Calculated properties

crystal & case & functional & remark & thermochemical threshold at 0 K [eV] \\
\hline
RhH$_2$ + Cl⁻ channel of DEA to gaseous RhH$_2$Cl & - & CCSD(T)//ωB97X-D3(BJ) & not checked against measurements; a species has a lower, rearranged form & -0.37 \\
electron-induced loss of a singly charged hydrogen cation from gas-phase InH$_2$F leaving neutral InHF and 2 free electrons & - & CCSD(T)//ωB97X-D3(BJ) & not checked against measurements & 16.54 \\
Si(NH$_2$)$_2$ + H⁻ channel of DEA to gaseous SiH(NH$_2$)$_2$ & - & r2SCAN-D4//ωB97X-D3(BJ) & not checked against measurements & 1.22 \\
gas-phase dissociative ionization e⁻ + GeH2(NMe2) → GeH(NMe2)⁺ + H + 2 e⁻ & - & PBE0-D3(BJ)//ωB97X-D3(BJ) & not checked against measurements & 9.93 \\
the gas-phase dissociative electron attachment e⁻ + HfCl2 → HfCl⁻ + Cl & - & PBE0-D3(BJ)//ωB97X-D3(BJ) & not checked against measurements & 4.74 \\
gas-phase electron-impact dissociative ionization SI + e⁻ → S⁺ + I + 2e⁻ & - & B2GP-PLYP-D3(BJ)//ωB97X-D3(BJ) & not checked against measurements & 12.36 \\
gas-phase dissociative electron attachment e⁻ + BF3(SMe2) → BF2(SMe2)⁻ (as loosely held pieces) + F & - & CCSD(T)//ωB97X-D3(BJ) & not checked against measurements & 6.24 \\
ion-pair production in the gas phase (e + RuOBr$_2$ → RuBr$_2$⁺ + O⁻ + e) & - & r2SCAN-D4//ωB97X-D3(BJ) & not checked against measurements; a ground state's spin is unsure & 12.21 \\
gas-phase dipolar dissociation e⁻ + InBr$_3$(CO) → InBr$_3$⁻ + CO⁺ + e⁻ & - & B2GP-PLYP-D3(BJ)//ωB97X-D3(BJ) & not checked against measurements & 11.93 \\
electron-attachment-induced NO loss from gas-phase Rh(CO)(NO) giving Rh(CO)⁻ & - & ωB97M-V//ωB97X-D3(BJ) & not checked against measurements & 0.91 \\
gas-phase dissociative electron attachment e⁻ + BMeCl → BMe + Cl⁻ & - & B2GP-PLYP-D3(BJ)//ωB97X-D3(BJ) & not checked against measurements & 0.61 \\
gas-phase ion-pair formation e⁻ + acnac → CH3CCHC(O)CH3⁻ + NMe⁺ (rearranged) + e⁻ & parent molecule: the neutral radical of the 4-methylamino-3-penten-2-onato ligand & r2SCAN-D4//ωB97X-D3(BJ) & not checked against measurements & 10.23 \\
electron-attachment-induced NH$_2$ loss from gas-phase TaO(NH$_2$) giving TaO⁻ & - & CCSD(T)//ωB97X-D3(BJ) & not checked against measurements & 3.18 \\
ion-pair production in the gas phase (e + GeF$_3$Cl → GeF$_2$Cl⁺ + F⁻ + e) & - & B2GP-PLYP-D3(BJ)//ωB97X-D3(BJ) & not checked against measurements & 11.26 \\
RuHCl + Cl⁻ channel of DEA to gaseous RuHCl$_2$ & - & r2SCAN-D4//ωB97X-D3(BJ) & not checked against measurements; a ground state's spin is unsure & 0.53 \\
the gas-phase dissociative electron attachment e⁻ + PH2Me → PHMe⁻ + H & - & PBE0-D3(BJ)//ωB97X-D3(BJ) & not checked against measurements & 2.53 \\
gas-phase dissociative ionization e⁻ + Ge(CH2SiMe3)Cl3 → GeCl3⁺ + CH2SiMe3 + 2 e⁻ & - & r2SCAN-D4//ωB97X-D3(BJ) & not checked against measurements & 11.71 \\
electron-induced loss of a singly charged chlorine cation from gas-phase SiHFCl leaving neutral SiHF and 2 free electrons & - & ωB97M-V//ωB97X-D3(BJ) & not checked against measurements & 16.25 \\
gas-phase dipolar dissociation e⁻ + AlH(PH$_3$) → AlH⁻ + PH$_3$⁺ + e⁻ & - & CCSD(T)//ωB97X-D3(BJ) & not checked against measurements & 9.82 \\
ion-pair production in the gas phase (e + SnF$_3$(OH) → SnF$_2$(OH)⁺ + F⁻ + e) & - & CCSD(T)//ωB97X-D3(BJ) & not checked against measurements & 10.75 \\
the gas-phase dissociative electron attachment e⁻ + TaCl4(OMe) → TaCl3(OMe)⁻ + Cl & - & ωB97M-V//ωB97X-D3(BJ) & not checked against measurements; far from the other functionals; spin-contaminated & 2.18 \\
electron-induced loss of a singly charged iodine cation from gas-phase SI$_2$ leaving neutral SI and 2 free electrons & - & PBE0-D3(BJ)//ωB97X-D3(BJ) & not checked against measurements & 11.97 \\
gas-phase dissociative electron attachment e⁻ + Si(OH)3(OEt) → Si(OH)2(OEt)⁻ + OH & - & B2GP-PLYP-D3(BJ)//ωB97X-D3(BJ) & not checked against measurements & 4.54 \\
gas-phase electron-impact dissociative ionization e + CrOF$_2$ → CrF$_2$⁺ + O + 2e & - & ωB97M-V//ωB97X-D3(BJ) & not checked against measurements; unsure, as CCSD(T) disagrees & 14.32 \\